Calculated properties

PW6B95-D3(BJ)//ωB97X-D3(BJ) gives the product complex of the gas-phase ligand exchange WO2Cl2 + Al(N(CH3)2)3 → WO2(N(CH3)2)Cl + Al(N(CH3)2)2Cl (multiplicity: singlet) (remark: not checked against measurements) a relative enthalpy ΔH at 298 K (isolated reactants taken as zero) of -249.6 kJ/mol.
r2SCAN predicts that an O atom (bonded to 4 Zn; 3.42 Å from the defect) at an O vacancy holding one H (charge -1; as H on metal; the missing O was bonded to 1 Ga and 3 Zn; nearest metals Ga at 1.7 Å, Zn at 1.8 Å, Zn at 2.3 Å, Zn at 2.6 Å and Zn at 3.1 Å) in amorphous gallium zinc oxide with an atomic Ga:Zn ratio of 1:5 (remark: not checked against measurements; a learned potential made the glass; it may ionize in a larger cell; metals trap two of the electrons, and in HSE06 such forms are almost never as stable as charge +1; without the cell's charged background, about 0.2 eV higher per unit of positive charge; with the core hole its sign may differ) has an initial-state O 1s core-level binding energy shift relative to the O average in the defect-free film of -0.43 eV and an O 1s binding energy shift without final-state effects, relative to the same atom in the absence of the defect of -0.46 eV.
ωB97X-D3(BJ) predicts that the protonolysis reaction MoCl₅(g) + CH₃CH₂OH(g) → Mo(CH₃CH₂O)Cl₄(g) + HCl(g) has an internuclear separation of the reacting Mo–Cl bond in the first reactant of 2.28 Å, a Mayer bond order of the reacting Mo-Cl bond in the first reactant of 1.13, a Hirshfeld charge q_Mo in reactant 1 of 0.65 e, a bond distance d(H–O) (reactant 2, reacting bond) of 0.96 Å and a H–O Mayer bond order in the second reactant (reacting bond) of 0.98.
PBEsol on HSE06 geometries gives Cr at the Ti position in antiferrodistortive strontium titanium trioxide (charge state 0, total spin 1, approximate point group C1) (remark: some of the distortion may be the host's own) a total chromium spin population of 1.73 electrons, a total oxygen spin population of 0.13 electrons, a total strontium spin population of 0.01 electrons and a total titanium spin population of 0.12 electrons.
harmonic transition-state theory on rev-vdW-DF2 gives AlCl₃* dissociation to AlCl₂* and Cl* on the Al/Co-terminated CoAl(110) surface at a preadsorbed CO coverage of 6.6 nm⁻² (periodic surface cell of 0.91 square nanometres) (remark: this method missed its lab check on clean surfaces' barriers; the layer rearranges into a higher form than its reference, and a lower one may exist; the saddle has no imaginary mode on a rigid slab; may be too fast, as any rise to the separated fragments isn't counted) a log10 k_f(200 °C) in s⁻¹ of 0.6, a log10 k_f(300 °C) in s⁻¹ of 2.7 and a log10 k_f(400 °C) in s⁻¹ of 4.1.
PBEsol predicts that interstitial As in rhombohedral IGZO (ZnInGaO₄) (R3m) (ordered structure, +3 charge state) (remark: its small supercell probably lowers the symmetry) has an As–O interatomic distance (3 closest O neighbours) of 1.86 Å, an As–Zn interatomic distance (3 closest Zn neighbours) of 2.50 Å and a d(As–O) for the 4th nearest O atom of 2.59 Å.
LAK on r2SCAN geometries gives an In atom (bonded to 5 O at 2.03 to 2.19 Å) in amorphous indium gallium oxide with an atomic In:Ga ratio of 2:1 (quenched structure 4, no defects) (remark: such values missed their lab check, which had only other elements; a learned potential made the glass; the sign means little, as η is near 1) an indium-115 quadrupolar coupling C_Q of -323 MHz.
r2SCAN+rVV10 predicts that a gain peak (mostly the antisymmetric C-H stretch of CH3 bonded to N; the higher in wavenumber of 2 such) in the infrared difference spectrum (after less before, reacting groups only, field normal to the surface, 20 cm-1 line width) of the step Ti(NMe2)4 → Ti(NMe2)3* + NMe2* on O/Ru(0001) at θ = 1/4 ML, hcp hollow sites, (2×2) (slab model with a cell area of 1.0 nm²) (remark: such values missed their lab check in r2SCAN+rVV10; the product may have lower forms) has a harmonic vibrational frequency of 3083 cm-1.
PBEsol on rescaled r2SCAN geometries predicts that (100) cleavage of tetragonal zirconium(IV) oxide (ZrO₂) (P4₂/nmc) (tetragonal polymorph, symmetric Zr+O termination, cut at an interlayer spacing of 1.80 Å) (remark: not checked against measurements) has a rigid W_sep (both faces together, unrelaxed) of 4.39 J/m² and an ideal cleavage strength (rigid separation, estimated at the opening where the r2SCAN stress peaks) of 32.6 GPa.
rev-vdW-DF2 gives Si-terminated TaSi₂(101̄2) with subsurface interstitial N (weakest-bound N at 9.8 atoms/nm² (10/cell), most stable site at 2.15–4.3 Å depth, others still adsorbed) (remark: the layer reconstructs the surface, and other reconstructions may be lower) a maximum host-atom displacement induced by all N atoms in the cell of 1.46 Å and a total host strain energy E_strain from all N atoms in the cell of 8.59 eV.
optB86b-vdW on r2SCAN geometries predicts that Ag diffusing by the vacancy mechanism in hexagonal tantalum diboride (TaB₂) (P6/mmm) (substituting for Ta, as a complex with a vacant Ta site) (remark: the same calculation in r2SCAN missed its lab check; an upper bound) has an activation energy of diffusion at a fixed vacancy concentration of 5.44 eV.
HSE06 gives Hf on Al's site next to interstitial O in α-Al2O3 (R-3c) (charge 0, spin 1/2, about C1 symmetry, nucleus: Al with 6 O at 1.84 to 2.00 Å, 1.84 Å from the atom with the most spin) (remark: this charge is never the stable one) a ²⁷Al C_Q of 4.24 MHz, a quadrupolar asymmetry parameter η_Q of 0.40, a Voronoi atomic spin population ρ of -0.008 electrons, a l = 0 projected spin population in the atom's PAW sphere of -0.002 electrons, an integrated p spin density inside the atomic PAW sphere of -0.003 electrons and an atomic d spin population ρ_d (PAW sphere) of -0.001 electrons.
PBEsol on r2SCAN geometries predicts that La diffusing by the vacancy mechanism in cubic AlOs (Pm3̄m) (La_Os + V_Os start, lowest-energy pair with La on the Al site, rich limits from the elemental phases or spontaneous vacancy formation, competing phases ignored) (remark: the same calculation in r2SCAN missed its lab check; an upper bound; diffusion in real samples may be far faster) has an Os-rich activation energy for diffusion via equilibrium vacancies of 4.04 eV and an Al-rich activation energy for diffusion via equilibrium vacancies of 3.34 eV.
PBEsol ΔSCF on r2SCAN+rVV10 geometries predicts that an O atom (bonded to C and Hf; accepting an H bond from N; one of 4 alike) of intact adsorbed Hf(OMe)4 on TiN(111), with a full layer of NH in the places of the next N (coverage 1.08 per nm²) (remark: its lab check passed, but had no case like this; an idealized termination; the hole is probably overscreened in this small cell) has an E_B(O 1s) (E_F = 0, calibrated to one experimental line) of 530.79 eV.
r2SCAN ΔSCF on r2SCAN+rVV10 geometries gives an N atom (in C2H6N; bonded to 2 C, and to 2 W of the surface) of the adsorbed product of the step Ti(NMe2)4 → Ti(NMe2)3* + NMe2* on W(110) with half a monolayer of O adsorbed at three-fold hollows in a (2×1) pattern (surface concentration Γ = 0.88 nm⁻²) (remark: not checked against measurements; the product may have lower forms) a N 1s binding energy shift with respect to N bound to 2 C and one Ti in gas-phase TDMAT (work function of the adsorbate-free surface added) of 0.70 eV, an initial-state part of the N 1s shift (relative to N bonded to 2 C and Ti in gaseous Ti(NMe2)4, after adding the adsorbate-free surface's work function) of 2.79 eV and a final-state (screening) part of the N 1s shift (relative to N bonded to 2 C and Ti in gaseous Ti(NMe2)4, after adding the adsorbate-free surface's work function) of -2.09 eV.
ωB97X-D3(BJ) predicts that the gas-phase ligand-exchange reaction Mo(C₂H₅)Cl₃ + Zn(C₂H₅)₂ → Mo(C₂H₅)₂Cl₂ + Zn(C₂H₅)Cl has a reaction entropy change ΔS at 298 K and a pressure of 1 bar of -32.1 J/(mol K) and a reaction zero-point energy change ΔE_ZPE of 3.6 kJ/mol.